We ran r²SCAN on KHg2 [P6/mmm] and found that its magnetic moment per atom is 0.00 Bohr magnetons per atom.